Calculated properties

Compound & Symmetry & System & Theory & Remark & Result \\
\hline
β-phase Si3N4 (0001) surface with areal densities of 6.0 NH2/nm² and 6.0 NH/nm² & - & loss peak (mostly the N-H stretch of weakly hydrogen-bonded NH bonded to two Si) in the infrared difference spectrum (after less before, reacting groups only, field normal to the surface, 20 cm-1 line width) of the step Ru(chd)(CO)3 → Ru(chd)(CO)2* + CO (chd = 1,3-cyclohexadiene), 1.5 nm² cell & r2SCAN+rVV10 & such values missed their lab check in r2SCAN+rVV10; the product may have lower forms & harmonic frequency 3397 cm⁻¹ \\
a-InGaZnO (In:Ga:Zn = 4:1:1) & - & Ga atom (bonded to 4 O; 3.31 Å from the defect) at interstitial H (charge +1; as a hydroxyl; nearest metals In at 2.7 Å, Zn at 2.7 Å, Zn at 2.8 Å, In at 2.8 Å and In at 2.9 Å) & r2SCAN & not checked against measurements; a learned potential made the glass; without the cell's charged background, about 0.2 eV higher per unit of positive charge; with the core hole its sign may differ & initial-state ΔBE(Ga 1s) vs. the Ga mean in the defect-free film -0.28 eV; change in the atom's initial-state Ga 1s binding energy on introducing the defect 0.07 eV \\
H adatom on Mo(321) at an ethylbenzene precoverage of 1.8×10¹⁴ cm⁻² & - & 1.67 nm² cell, PhEt: ethylbenzene & rev-vdW-DF2 & this method missed its lab check on clean surfaces & reaction energy of formation from gaseous H2 -0.74 eV \\
amorphous indium-gallium oxide (2:1 In:Ga) & - & In atom (bonded to 5 O; to 6 O without the defect; 2.31 Å from the defect) at an O vacancy (charge 0; the missing O was bonded to 4 In; nearest metals In at 1.7 Å, In at 1.9 Å, In at 2.3 Å, In at 2.4 Å and Ga at 3.5 Å) & r2SCAN & such values missed their lab check, which had only other elements; a learned potential made the glass; it may ionize in a larger cell & ¹¹⁵In nuclear quadrupole coupling constant (C_Q) 185 MHz; ηQ 0.21 \\
TiN (titanium mononitride) & Fm-3m, no. 225 & ordered alloy with iron at a site fraction x = 1/8 on the titanium sublattice, neutral Ti7FeN8 cell of symmetry Fm-3m & r2SCAN & - & average lattice parameter a referred to the host unit cell 4.231 Å; μ(Fe) 3.41 μ_B \\
Si3N4/GaN (polar faces) & - & N atom (bonded to 1 H at 1.01 Å and 3 Ga at 1.95 to 1.97 Å; bonded to the added H; 6.2 Å into the GaN from the interface at the N face (000-1) of GaN) at interstitial H (charge +1; 5.2 Å into the GaN from the interface at the N face (000-1) of GaN) in a stack & PBEsol ΔSCF on HSE06 geometries & atoms' shifts narrowly missed their lab check; one small model of the interface & ΔBE (N 1s, same atom, with defect minus without) 1.12 eV; ΔEB^initial(N 1s) vs. the same atom without the defect 0.79 eV; ΔEB^final(N 1s), screening term only, vs. the same atom without the defect 0.33 eV \\
diamond-cubic germanium & Fd-3m, no. 227 & substitutional N impurity paired with a substitutional B impurity (N_Ge–B_Ge), net spin 0 μB at charge 0 and 1 μB at charge -1 & HISS & the pair isn't bound at some charges; from an extrapolated curve; such barriers missed their lab check, and real ones can be far lower & classical barrier to hole trapping by the defect in charge state -1, from configuration-coordinate curves 0.81 eV \\
homogeneous gas reaction in which IrCl(CO)2 oxidatively adds HI to afford IrHClI(CO)2 & - & - & CCSD(T)//ωB97X-D3(BJ) & the same calculation in ωB97M-V missed its lab check on transition metals' reaction enthalpies & enthalpy of reaction at 298 K -124.1 kJ/mol \\
a shorted capacitor of wurtzite Al0.67Sc0.33N (0001) on Pt(111) and under Pd(111) & - & 8 cation planes thick, ordered alloy with zigzag chains of the rarer cation, fcc Pt and fcc Pd strained to fit the film, abrupt single-domain model, polarized toward the top interface, at the interface that the polarization points toward & r2SCAN+rVV10 & not checked against measurements & out-of-plane separation Δz between the film's outermost cations and the electrode's terminating plane 2.28 Å; intralayer buckling of the electrode's 1st layer 0.29 Å; Bader charge per unit area of the electrode half nearer the interface -4.92 e/nm²; mean N Bader charge (outermost N sites of the film) -2.17 e; maximum height of the film's N atoms above its outermost cation plane -0.44 Å \\
α-cristobalite SiO2(101) with 4.9 × 10¹⁴ F atoms per cm² & - & ligand transfer F* + SiF2Cl2 → Cl* + SiF3Cl, which hands Cl to a top Si atom (originally bonded to 3 O and 1 F), 1.63 nm² cell & HSE06-D3(BJ)//r2SCAN+rVV10 & not checked against measurements & E_ads of the reactant prior to reaction (more negative = stronger binding) -0.39 eV; energy of reaction between the separated reactants and the separated products -0.06 eV; reaction energy from the separated reactants to the adsorbed products, before desorption -0.28 eV; ΔE_des of the gaseous product 0.22 eV \\
gaseous Hf(NCO)2 & - & name: bis(isocyanato)hafnium & binary-encounter-Bethe (BEB) theory on G0W0 levels//ωB97X-D3(BJ) & not checked against measurements & electron-impact TICS at 8 eV 0.162 Å²; electron-impact TICS at 10 eV 0.880 Å²; electron-impact TICS at 12 eV 1.62 Å²; electron-impact TICS at 15 eV 3.18 Å²; electron-impact TICS at 20 eV 5.94 Å²; electron-impact TICS at 30 eV 9.94 Å² \\
amorphous GaF3 & - & reaction Ga(HCOO)2* + F* + HCOOH(g) → Ga(HCOO)3* + HF(g) at a top Ga atom (originally bonded to 5 F), 1.39 nm² cell & r2SCAN+rVV10 & not checked against measurements; one site of one small amorphous model & reaction energy of ligand uptake 0.08 eV \\
the gas-phase ligand exchange CuI + TiCl4 → CuCl + TiCl3I & - & - & ωB97X-D3(BJ) & - & entropy of reaction at 298 K and 1 bar 10.3 J/(mol K); reaction zero-point energy change ΔE_ZPE -0.8 kJ/mol \\
HfZrO4 (hafnium zirconate) & Pc, no. 7 & Hf vacancy paired with a Ta dopant on a Hf site (V_Hf–Ta_Hf), an ordered alloy, in its lowest form at each charge & r2SCAN & not checked against measurements & trace of the relaxation volume tensor for q = -1, EF at the VBM 0.0 Å³; relaxation volume of the defect with charge -1, electron chemical potential at the CBM -2.1 Å³; biaxial strain coefficient of the formation energy ((001) plane, tensile strain positive) in charge state -1, Fermi energy at the valence-band maximum 95 meV/%; ∂E_form/∂ε for [100] uniaxial loading with free lateral relaxation, tensile strain positive, charge -1, Fermi energy at the VBM 83 meV/% \\
a-InGaZnO (In:Ga:Zn = 1:1:2) & - & Ga atom (bonded to 4 O; 3.07 Å from the defect) at an O vacancy (charge +2; the missing O was bonded to 1 In and 2 Zn; nearest metals Zn at 2.0 Å, Zn at 2.4 Å, In at 2.7 Å, Ga at 3.1 Å and Ga at 3.5 Å) & LAK on r2SCAN geometries & such values missed their lab check; a learned potential made the glass & C_Q(⁷¹Ga) 32.3 MHz \\
single Cl atom inserted into amorphous Ti42C17N41 & - & in one cell, at the most stable site, with nearby atoms Ti 2.38, Ti 2.42, N 2.64, Ti 2.98 Å away & r2SCAN & a learned potential made the glass & net Bader charge of the chlorine atom -0.70 e; approximate partial atomic volume of chlorine 11.0 Å³; maximum atomic displacement in the host (occurring for N) 1.15 Å \\
an intermediate of the gas-phase ligand exchange In(C2H5)2Cl + Zn(C2H5)2 → In(C2H5)3 + Zn(C2H5)Cl & - & singlet, with both the old and the new bonds, off the path & ωB97X-D3(BJ) & - & separation of the zinc and chlorine atoms between which the reaction forms a bond 2.38 Å; Zn-Cl Mayer bond order (bond formed by the reaction) 0.57 \\
cubic diamond (carbon) & - & H at an interstitial site paired with a substitutional Al impurity (H_i–Al_C), net spin 1 μB at charge -1 and 0 μB at charge -2 & DD-r2SCAN & the pair isn't bound at some charges & (-1/-2) thermodynamic transition level above the valence band edge 5.08 eV; (-1/-2) thermodynamic transition level below the conduction band edge 0.50 eV \\
Ni_5 on clean RuO2(110) & - & lowest form found, unreacted with the surface & PBEsol & the same calculation in r2SCAN+rVV10 missed its lab check; rests on an intact structure that is metastable against reacting with the surface; the slab's magnetism may be an artefact & E_frag (3 + 2 atoms, fragments adsorbed) 1.63 eV \\
monoclinic InGaZnO4 (indium gallium zinc oxide) & P2/m, no. 10 & Zn vacancy paired with a Mg dopant on a Zn site (V_Zn–Mg_Zn), with its cations ordered, net spin 1 μB at charge -1 and 0 μB at charge -2 & HSE06 & one charge is never the lowest (negative U); such values missed their lab check & Franck–Condon energy EFC in final charge state -1, from the ground-state geometry of initial charge state -2 0.81 eV; S (q = -1, from the q = -2 geometry) 29; effective phonon energy at charge -1, -1/-2 configuration coordinate 22 meV; Franck–Condon energy EFC in final charge state -2, from the ground-state geometry of initial charge state -1 1.42 eV; S (q = -2, from the q = -1 geometry) 41; effective phonon energy at charge -2, -1/-2 configuration coordinate 31 meV \\
ZrCl4 adsorption on AlN(0001) with F coverage of three quarters relative to the top Al atoms & - & coverage 1.00 per nm², intact & HSE06-D3//r2SCAN+rVV10 & not checked against measurements; the slab has an unscreened polarization field; a bond of the surface opens & ΔE_ads (negative means binding) -3.65 eV \\
zinc blende aluminium phosphide & - & Sc dopant on an Al site (Sc_Al), with the pure elements as reservoirs & HSE06 & a hybrid suits this metal reservoir poorly; not checked against measurements & formation energy ΔEf with the Fermi level at the center of the bandgap -0.33 eV; stable charge state q at midgap EF 0.00 e; ΔEf(q = 0) with the Fermi energy at the VBM -0.33 eV \\
a regular Si-Si bond near the interface of SiO2 on Si(001) (model 3) & - & 1.6 Å into the Si from interface 1, total charge 0, reaction: Si-Si + H2S → Si-SH + H-Si & RPBE & one path at one site in one model; an end point may not be fully relaxed; the products have a lower arrangement; not checked against measurements & final-state energy on the reaction path, measured from the unreacted neutral site and isolated H2S 2.72 eV \\
IrSi & Pnma & MnP-type structure, axes b < a < c, in tension along [100], other stresses relaxed & r2SCAN & - & lateral strain ε_lat normal to the plane containing the load axis and [010] at 1% longitudinal tensile strain 0.0 %; lateral strain ε_lat normal to the plane containing the load axis and [010] at 2.5% longitudinal tensile strain -0.2 %; lateral strain ε_lat normal to the plane containing the load axis and [010] at 3.8% longitudinal tensile strain -0.3 %; lateral strain ε_lat normal to the plane containing the load axis and [010] at 4.4% longitudinal tensile strain -0.4 %; lateral strain ε_lat normal to the plane containing the load axis and [010] at 5% longitudinal tensile strain -0.4 %; lateral strain ε_lat normal to the plane containing the load axis and [010] at 5.6% longitudinal tensile strain -0.5 % \\
the aqueous cleavage of the Si-C bond of SiF3-CH2SiH3 (a cluster model of SiC or SiCO) by HF with H3O⁺ & - & 3 further explicit waters, etchant at 1 mol/L, its parts already together, associative path & PBE0-D3(BJ)/SMD//B3LYP-D4 & this method missed its lab check & ΔG of the reactant complex vs. separated reactants (25 °C) 30.9 kJ/mol; ΔG‡(TS1) vs. separated reactants (Si–F formation + H transfer, 25 °C) 53.5 kJ/mol; Gibbs free energy of the intermediate (adduct) relative to the separated reactants at 25 °C 45.1 kJ/mol; G_rel(TS2) at 25 °C (Si–C bond rupture and H transfer, separated reactants = 0) 152.4 kJ/mol; Gibbs energy ΔG of the post-reactive complex relative to the reactants at infinite separation (25 °C) -26.7 kJ/mol \\
clean titanium (0001) surface & - & reaction AlMe3 → AlMe2* + Me* (dissociative adsorption), 1.19 nm² cell & rev-vdW-DF2//r2SCAN+rVV10 & not checked against measurements; its electronic state is in doubt; r2SCAN+rVV10's magnetism here may be an artefact & adsorption energy before reaction, E(adsorbed) − E(separated) -2.54 eV; reaction energy at the most stable site found, from separated reactants to product -2.80 eV \\
wurtzite beryllia & P6_3mc, no. 186 & Li dopant on a Be site paired with a Li dopant on a Be site (Li_Be–Li_Be), in its lowest form at each charge & HSE06 & its two charges lie on unlike sites or axes; not checked against measurements & (0/-1) thermodynamic transition level above the valence band edge 0.95 eV; dε(0/-1)/dP, referenced to the VBM -9 meV/GPa; pressure coefficient of the (0/-1) transition level relative to the conduction band, as depth below the CBM 59 meV/GPa \\
oxygen ingress at the Al/Co-terminated (110) face of CoAl & - & the most weakly bound atom of an adsorbed layer of 4.4 O atoms/nm² (3 per cell), with the others left on the surface, from its most stable site on the surface to that up to 2.15 Å deep & rev-vdW-DF2 + harmonic transition-state theory & not checked against measurements; a lower route may have been missed; the saddle leads to a state with another adatom moved & log₁₀ rate constant (s⁻¹) at 200 °C -10.2; log₁₀ rate constant (s⁻¹) at 300 °C -6.2; log₁₀ rate constant (s⁻¹) at 400 °C -3.3 \\
tetragonal HfSiO4 (hafnium orthosilicate) & I4_1/amd, no. 141 & Ti dopant on a Hf site paired with a P dopant on a Si site (Ti_Hf–P_Si), charge -2, spin 1/2, about C1 symmetry, nucleus: O with 1 P at 1.56 Å and 1 Hf at 2.07 Å, 2.75 Å from the atom with the most spin & HSE06 & - & oxygen-17 hyperfine interaction tensor eigenvalue closest to zero -8.00 MHz; ¹⁷O principal hyperfine coupling constant (middle by magnitude) -8.07 MHz; ¹⁷O A-tensor eigenvalue of largest magnitude -14.9 MHz; core spin-polarisation contribution to A_iso(¹⁷O) 1.40 MHz \\
SnS-type PbSnSSe monolayer with Sn and S on top and Pb and Se on the bottom & - & relaxed from a polar start & HSE06 on r2SCAN+rVV10 geometries & not checked against measurements; another form is lower than the polar one & valence-band maximum (VBM) referenced to the upper vacuum level, located 0.80 of the way along Γ→X -5.176 eV \\
Zn-site W near the a-HfO2/a-InGaZn4O7 interface & - & 0.3 Å into the amorphous HfO2 from interface 1 & HSE06 & one site in one model; shallow levels aren't counted; includes a wider rearrangement of the stack & thermodynamically stable charge state for all Fermi levels in the gap of amorphous InGaZn4O7 4 e \\
a-InGaZnO (In:Ga:Zn = 2:3:1) & - & O atom (bonded to 2 Ga and 2 Zn at 1.88 to 2.06 Å), defect-free, quenched sample 5 & r2SCAN & such values missed their lab check; a learned potential made the glass & NQCC C_Q for ¹⁷O 1.35 MHz; ηQ 0.73 \\